First-principles data

Task: estimate the r2SCAN result for Cs2SrCaCl6 in Fm-3m.
Answer: lowest optical phonon frequency at Γ (imaginary shown as negative) -35.73 cm-1

Task: estimate the HSE06 result for LaPtIn3 in I4mm, No. 107.
Answer: formation enthalpy -0.8 eV/atom

Q: What does PBEsol give for TiCu2Si in P4/mmm, No. 123?
A: The DOS within ~0.2 eV of EF is 0.604 states/eV per atom, the mean magnitude of the group velocity on the Fermi surface is 3.661 10⁵ m/s, the Hill-averaged shear modulus GH is 74.03 GPa, the Young's modulus E in the Hill approximation is 192.2 GPa, the elastic stiffness coefficient c11 is 235.5 GPa and the elastic stiffness coefficient c12 is 142.5 GPa.

Task: estimate the mBEEF result for V2Nb3N5 in P-6m2 (on the lattice of Ta2Nb3N5).
Answer: DOS within ~0.2 eV of EF 0.130 states/eV per atom